DFT results

At the HISS level, an interstitial O2 molecule in a-InGaO with In:Ga = 1:5 (at a site beside a void where it rests at charge 0 as a triplet O2 molecule, with O bonded to no metal, and O bonded to no metal) (remark: a learned potential made the glass; not checked against measurements, and a related check on crystals missed; one site in one model) shows a (0/2-) transition level below the conduction band of 1.17 eV, a (0/-) acceptor level below the conduction band of 1.37 eV and a (-/2-) double acceptor level below the conduction band of 0.97 eV.
At the HSE06 level, a vacancy of O in monoclinic HfO2 (space group P21/c) (on the O site with 4 Hf neighbours at a mean 2.20 Å, net spin 1 μB at charge -1 and 2 μB at charge -2) (remark: the spin is unsure; such energies were too low in their lab check) shows a vertical optical ionization energy, electron to the conduction band, initial charge state -2 of 0.77 eV.
According to r2SCAN-D4//PBE0-D3(BJ), the gas-phase reaction TaBr5 + HF → TaFBr4 + HBr has an enthalpy change of the reaction at 298 K of -38.4 kJ/mol.
According to rev-vdW-DF2 with spin-orbit coupling, an antiparallel bilayer of H-MoTe2 in AbA CbC stacking (sites lettered from the bottom, anions in capitals) (remark: not checked against measurements) has a VBM energy at K with the top-side vacuum level set to zero of -4.957 eV, a layer 1 contribution to the VBM (layers counted from the bottom) of 50 %, a layer 2 contribution to the VBM (layers counted from the bottom) of 50 %, a conduction band minimum at 0.60 of the way along Γ–K relative to the top vacuum level of -3.997 eV, a CBM weight on layer 1 from the bottom of 50 % and a CBM weight on layer 2 from the bottom of 50 %.
According to r2SCAN+rVV10, an M-phase (P21/c) Hf0.5Zr0.5O2 (001) film with 8 layers of metal ions and vacuum on both sides (Hf and Zr in alternate planes, with 2 H2O taken up on each face per 27 Å² cell) (remark: this method missed its lab check) has a surface energy σ (mean of both faces, relative to the crystal and free H2O at 0 K) of -0.05 J m⁻² and a ΔE_ads per H2O vs. the bare slab (exothermic if negative) of -1.641 eV.
At the ωB97M-V//r2SCAN+rVV10 level, the reaction O-H* + Ru(tmm)(CO)3 → O-Ru(CO)3(tmm·H)* (Ru(tmm)(CO)3 = tricarbonyl(trimethylenemethane)ruthenium) at a full inhibitor layer of butanoic acid (bound by nPrCOOH + OH* → C4H7O2* + H2O; 3.4 per nm²) on amorphous SiO2 with 4.1 OH per 100 Å² of surface (1.45 nm² cell) (remark: not checked against measurements; an unconfirmed saddle; one patch of a glass that a learned potential made; the slab has a lower form) shows an energy of the transition state with respect to the separated reactants of 1.05 eV, an activation barrier relative to the adsorbed state of 1.80 eV and a change in transition-state energy due to the inhibitor (inhibited − uninhibited, most favorable site on each) of 0.92 eV.
According to ωB97X-D3(BJ), the gas-phase reaction Si(CH3)3(OCH3) + cyclo[OSiH2OSiH2] → Si(CH3)3(OSiH2OSiH2OCH3) (second reactant: a molecular model of a siloxane ring of two Si; surface modeled: silica) has a d(Si-O) for the reacting bond of reactant 1 of 1.66 Å, a MBO(Si–O) for the reacting bond in the first reactant of 1.12, a Hirshfeld partial charge on the Si atom of the first reactant of 0.43 e, a Si–O bond length (reacting bond, second reactant) of 1.68 Å, a Mayer bond index for the Si-O bond that reacts in the second reactant of 1.06 and a Si Hirshfeld charge (reaction site, second reactant) of 0.5 e.
At the detailed balance with unit sticking on optB88-vdW//rev-vdW-DF2 level, Ir(111) with adsorbed AlH2F (remark: the same calculation in rev-vdW-DF2 missed its lab check on binding energies; a bond is so stretched that an adsorbate may be little more than its pieces) shows a log₁₀ of the desorption rate coefficient in s⁻¹ at 200 °C of -23.5, a log₁₀ of the desorption rate coefficient in s⁻¹ at 300 °C of -16.5 and a log₁₀ of the desorption rate coefficient in s⁻¹ at 400 °C of -11.6.
According to LAK with a full core hole on r2SCAN geometries, an O atom (neighbours Zn at 1.88 Å (which has 4 O), Zn at 1.89 Å (4 O), In at 2.09 Å (6 O)) in amorphous In-Ga-Zn oxide (In:Ga:Zn = 2:1:1) (defect-free, quenched sample 3, 1 eV broadening, energy scale calibrated to ZnO's measured peak) (remark: not checked against measurements; a learned potential made the glass) has an O K-edge absorption cross section at the 1st of 2 peaks of 0.82 Mb and an oxygen K-edge photoabsorption cross section at peak 2 of 2 of 0.97 Mb.
According to r2SCAN on r2SCAN+rVV10 geometries, a B atom (bonded to 3 C, and to O of the surface) of intact adsorbed BMe3 on Ru(0001)-(2×2) with 0.25 ML of O in hcp sites (coverage 0.99 per nm²) has a Q_Bader of B (ground state) of 2.01 e, a final-state Bader charge of B, including the core-hole charge of 0.41 e and a number of electrons gained by the adsorbate on core-hole formation from Bader analysis, which overestimates the charge transfer of 0.58.
At the optB88-vdW//rev-vdW-DF2 level, Mo(PF2)2(PF3)3 adsorbed on Mo(110) (remark: the same calculation in rev-vdW-DF2 missed its lab check; a bond is so stretched that an adsorbate may be little more than its pieces; some starts fell apart, so it may be short-lived) shows an E_form using solid Mo and HF, PH3 and H2 gases as references of -12.94 eV.
According to PBE0-D3(BJ)//ωB97X-D3(BJ), the gas-phase ion-pair formation e⁻ + Rh(MeCp)(C2H4)2 → Rh(C2H4)2⁺ + MeCp⁻ + e⁻ (remark: not checked against measurements; a ground state's spin is unsure) has a 0 K thermochemical threshold energy of 8.65 eV.
According to HSE06 ΔSCF on r2SCAN geometries, the O atom (of those within 4 Å) whose 1s level changes most at an O vacancy (charge 0) in amorphous Ga-Zn oxide (Ga:Zn = 1:1) (remark: not checked against measurements; a learned potential made the glass) has an O 1s ⟨ΔEb⟩ over 8 sites (zero at the mean O binding energy of the film without defects) of -0.13 eV, an O 1s binding energy minus its mean over O atoms in the defect-free film, lowest of 8 sites of -1.17 eV, a highest of 8 site-resolved oxygen 1s binding-energy shifts, with the oxygen mean in the defect-free film taken as zero of 0.76 eV and an O 1s ΔBE spread (1σ over 8 sites) of 0.66 eV.
At the r2SCAN+rVV10 level, a surface Pt atom (bonded to 9 Pt, and to C of the adsorbate; 0.2 Å above the adsorbate-free surface's top heavy atom; one of 2 alike) beside the adsorbed product of the step Ru(dmbd)(CO)3 → Ru(dmbd)(CO)2* + CO* (dmbd = 2,3-dimethylbutadiene) on pristine Pt(111) (coverage 0.94 per nm²) (remark: the program warned about the relaxation's electronic state; the product may have lower forms) shows a min. Pt-Pt bond distance of 2.77 Å, a maximum Pt–Pt bond length of 2.93 Å and a surface–adsorbate Pt–C bond length of 2.01 Å.
At the rev-vdW-DF2 level, 1L-PtS2 on polar 1L-CuInP2S6 (√3×√3 on 1×1 cells, rotated by 30°, the polar layer strained to fit, the polar layer's dipole towards PtS2, which lies on its side with the Cu) (remark: not checked against measurements) shows a calculated Eg of 1.27 eV.
According to HISS, substitutional indium (In_Al) near the interface in an amorphous Al2O3-on-InGaZn4O7 stack, both layers amorphous (0.9 Å into the amorphous Al2O3 from interface 1, at a site bonded to 4 O) (remark: one site in one model; shallow levels aren't counted) has a stable defect charge at EF − EV = 0, with EV that of a-InGaZn4O7 of 1 e and a q(EF = E_CBM), a-InGaZn4O7 of 0.00 e.
According to r2SCAN on HSE06 geometries, a vacant O site in θ-Al2O3 (space group C2/m, no. 12) (charge +1, spin 1/2, on the O site with 3 Al at a mean 1.83 Å, about Cs symmetry, nucleus: O with 3 Al at 1.76 to 1.84 Å, 3.42 Å from the atom with the most spin, mean of 2 alike) (remark: this charge is never the stable one) has a ¹⁷O nuclear quadrupole coupling e²Qq/h of 4.12 MHz and a local spin population from Voronoi analysis of 0.026 electrons.
According to transition-state theory on rev-vdW-DF2//r2SCAN+rVV10, the reaction O-H* + HfCp2Me2 → O-Hf(C5H5)Me2* + CpH (HfCp2Me2 = bis(cyclopentadienyl)dimethylhafnium) on amorphous MoO3 with 4.1 OH per nm² (a model of molybdenum's native oxide) (1.46 nm² cell, gas at 10 Pa) (remark: this method missed its lab check on sticking probabilities; an upper limit; from a constrained structure, not a true saddle; one patch of a glass that a learned potential made; with estimated vibrations) has a log10 of the site-normalised net rate (s⁻¹) at 150 °C, parallel reactions not considered of -6.1, a log10 of the site-normalised net rate (s⁻¹) at 250 °C, parallel reactions not considered of -5.3, a log10 of the site-normalised net rate (s⁻¹) at 350 °C, parallel reactions not considered of -4.7 and a log10 of the site-normalised net rate (s⁻¹) at 450 °C, parallel reactions not considered of -4.3.
At the PBE0-D3(BJ)/SMD//B3LYP-D4 with no outer waters level, the aqueous ligand substitution [TaO(OH)3(H2O)2] + CH4N2O → [Ta(CH4N2O)(OH)5] + H2O (ligand, in any protonation state: urea) (remark: not checked against measurements, and ωB97M-V/SMD's mean absolute error on binding constants is 8.1 log units) shows a log Keq at 25 °C of 2.3.
According to r2SCAN, the γ-line for a rigid shift of 1/6[11-2] on the (111) plane of SiC (space group F-43m, no. 216) (in the glide set, under 2% compressive biaxial strain in the plane) (remark: not checked against measurements) has a γ_usf with in-plane atomic positions held fixed and relaxation along the plane normal of 3378 mJ/m², a u_max/u_slip on the γ-line, with relaxation only perpendicular to the slip plane of 0.5, a maximum restoring stress, relaxation along the plane normal only of 62.25 GPa and a GSFE at full slip (normal relaxation only) of -5.0 mJ/m².
At the r2SCAN+rVV10 level, Ca-doped anatase TiO2 with 2 Ca substituting for Ti and 2 oxygen vacancies per 8 formula units (lowest arrangement found, stress-free, space group P-1) (remark: not checked against measurements; the anatase cell is probably only metastable; the anatase cell is partly reconstructed) shows an average length of the bonds to titanium of 1.869 Å, a shortest Ti bond length of 1.722 Å, an effective coordination number of Ti of 4.4, a largest Ti displacement magnitude u_max from ideal positions of 0.57 Å, an average length of the bonds to calcium of 2.306 Å and a shortest Ca bond length of 2.196 Å.
At the r2SCAN+rVV10 level, the reaction RuO4 → RuO3* + O* (dissociative adsorption) on bare Al(111) surface (1.10 nm² cell) (remark: other bonds change too; the saddle covers only a later part of the step) shows a R(Ru-O) in the transition-state geometry, bond broken of 2.42 Å and a lower bound on ν_imag at the transition state of 111 cm-1.
At the B2GP-PLYP-D3(BJ)//ωB97X-D3(BJ) level, the gas-phase dissociation GeF3Cl → GeF3 + Cl (remark: not checked against measurements) shows a bond dissociation energy D_0 of 3.97 eV.
According to HSE06, the O-site N dopant in amorphous InGaZnO (In/Ga/Zn = 2/2/1) (at an O site originally bonded to In at 2.04 Å, In at 2.06 Å, In at 2.07 Å) (remark: a learned potential made the glass; not checked against measurements, and a related check on crystals missed; the RPA puts such levels lower in energy; one site in one model) has a (+/-) transition level below the conduction band of 1.08 eV.